DFT results

crystal & space group & case & theory & remark & result \\
\hline
Mg$_3$Zr$_3$Sc & Cmcm & - & SOGGA11 & - & formation energy from the elements -0.04 eV per atom \\
TiNi$_3$Si$_4$ & Pmc2$_1$ & neutral Si-site vacancy (site 4 of 4), 32-atom cell & DFT (PBEsol) & - & electronic density of states near the Fermi level (within about 0.4 eV) 0.458 states/eV per atom \\
InAl$_5$P$_3$As$_3$ & P3m1 & neutral P-site vacancy (site 2 of 3), 36-atom cell, from the pure elements & r2SCAN meta-GGA & - & energy of formation 1.95 eV \\
Mg$_2$CuAs$_2$O$_8$ & P$\bar{1}$ & neutral He interstitial defect, 26-atom cell, from the pure elements & DFT (PBEsol) & - & energy of formation 0.70 eV \\
CsBeCl3 & C2/m & - & HSE06 hybrid DFT & - & computed direct gap E$_g$,dir 7.180 eV \\
B1 aluminum nitride & - & substitutional Zn on the Al site, 1 in 16 & TPSS & doubtful: it includes the strain energy of another functional's geometry & ΔE$_{sub}$ 4.64 eV \\
CuGaGe & F$\bar{4}$3m & - & DFT (PBEsol) & - & softest optical mode frequency at q = 0 (negative if unstable) 147.3 cm^-1 \\
Mg6Ga5N & R-3c & neutral Mg interstitial, 24-atom cell, from the pure elements & r2SCAN meta-GGA & - & energy of formation 1.35 eV \\
V$_6$WO$_{12}$ & R$\bar{3}$ & - & DFT (PBEsol) & - & magnetic moment 0.63 μ_B/atom \\
ordered Ta$_{0.6}$Nb$_{0.4}$W & P2/m & neutral Nb-on-W antisite defect (next to 2 Nb, 2 Ta and 4 W), 40-atom cell & OFR2 & - & electronic density of states near the Fermi level (within about 0.4 eV) 0.816 states/eV per atom \\
Ba$_3$Sr$_3$Ca & P6$_3$/m & - & r2SCAN meta-GGA & - & formation energy from the elements 0.02 eV per atom \\
rhombohedral perovskite LaCuO$_3$ & - & substitutional Hf on the Cu site, 1 in 8 & DFT (PBEsol) & - & electronic density of states near the Fermi level (within about 0.4 eV) 0.268 states/eV per atom \\
ZrAuZn$_4$ & P6/mmm & substitutional Ti on the Zr site, 1 in 6 & r2SCAN meta-GGA & - & lattice parameter a 4.295 Å; lattice parameter c 5.943 Å; ⟨d⟩ from the doped site to its 14 NNs 2.871 Å; volumetric strain based on volume per atom -0.923 % \\
ZrPdZn$_{11}$ & P$\bar{1}$ & neutral Zn-site vacancy (next to 10 Zn), 26-atom cell & HSE06 hybrid DFT & - & electronic density of states near the Fermi level (within about 0.4 eV) 0.302 states/eV per atom \\
Mn$_3$Sb$_2$ & R$\bar{3}$m & (10$\bar{1}$1) facet, 9.0 Å film & r2SCAN meta-GGA & doubtful & WF 4.34 eV \\
NbWMoS$_6$ & P3m1 & substitutional Se on the S site (site 1 of 6), 1 in 24 & HSE12 & - & electronic density of states near the Fermi level (within about 0.4 eV) 0.194 states/eV per atom \\
Nb$_3$W$_4$Mo$_4$ & C2/m & (100) facet, 14.3 Å film & vdW-DF2 & - & electronic density of states near the Fermi level (within about 0.2 eV) 0.640 states/eV per atom \\
Mg2Cd3S3Se2 & Imm2 & (100) surface, 8.3 Å film & HSE06 hybrid DFT & - & valence band maximum below the vacuum level 6.47 eV \\
ZrNi$_4$Ga & F$\bar{4}$3m & neutral Ga-site vacancy, 24-atom cell, from the pure elements & r²SCAN-L & - & energy of formation 1.65 eV \\
CsRu$_2$As$_2$ & I4/mmm & (101) facet, 7.7 Å film & r2SCAN meta-GGA & - & E$_{surf}$ 1.08 J m⁻² \\
CaAgTeCl & C2/m & - & r²SCAN+D3(BJ) & - & direction-averaged hole mass m$_h$ (harmonic mean) 0.568 mₑ \\
ordered GaP$_{0.5}$Sb$_{0.5}$ & P1 & neutral Ga-on-Sb antisite defect (site 1 of 2), 32-atom cell, from the pure elements & DFT-LDA & doubtful: it includes the strain energy of another functional's geometry & energy of formation 1.22 eV \\
La$_6$In$_2$C & Fm$\bar{3}$m & - & DFT-LDA & - & electronic density of states near the Fermi level (within about 0.4 eV) 0.952 states/eV per atom \\
KAcSeTe & R3m & (11$\bar{2}$0) facet, 4.6 Å film & HSE06 hybrid DFT & - & average nearest-neighbor distance 3.054 Å; z$_{max}$ − z$_{min}$ of the slab's atomic positions 2.834 Å; min. internuclear distance 2.901 Å \\
Mg2ScSn3 & Cmmm & (100) surface, 6.7 Å film & DFT (PBEsol) & doubtful & electronic density of states near the Fermi level (within about 0.2 eV) 0.635 states/eV per atom \\
HfWO4 & P4/nmm & (100) surface, 7.1 Å film & r²SCAN+rVV10 & doubtful: the cells may differ in a second way, such as a distortion that only some of them made, so their differences needn't come from the stated change & WF 3.57 eV \\
Ba$_8$CaSe$_3$Te$_6$ & P31m & - & rev-vdW-DF2 & - & CBM effective mass 0.33 mₑ \\
CdAl$_2$S$_3$Se & P1 & neutral Cd-site vacancy, 35-atom cell & HSE06 hybrid DFT & - & average nearest-neighbor outward relaxation at the defect site -0.351 Å; max. displacement of host atoms 1.018 Å \\
TiPt$_2$Zn$_2$ & C2/m & (110) facet, 9.8 Å film & r²SCAN+SOC & - & WF 4.92 eV \\
MoRu$_2$Ni$_2$ & I4mm & (110) facet, 5.5 Å film & SevenNet-0 (machine-learned potential) & - & E$_{surf}$ 2.58 J m⁻² \\
CaZr$_4$Zn$_5$ & P4/mmm & - & vdW-DF-C09 & doubtful: it includes the strain energy of another functional's geometry & formation energy from the elements -0.25 eV per atom \\
ordered Ga$_{0.5}$Al$_{0.5}$Sb & I$\bar{4}$2d & (110) facet, 4.3 Å film & HISS+SOC & - & electron affinity 3.62 eV \\